Simulation summary

With r2SCAN, we obtain for YNi4Au in F-43m an unscreened intraband plasma energy of 3.24 eV, a plasmonic figure of merit −ε′/ε″ at 633 nm of 0.43, a solar absorptivity of the opaque material of 37 %, a visible transmittance T_vis at a film thickness of 10 nm of 22 % and an average interband ε₂ between 800 and 2500 nm of 47.

With r2SCAN, we obtain for KTlO in C2/m a B0 of 25 GPa.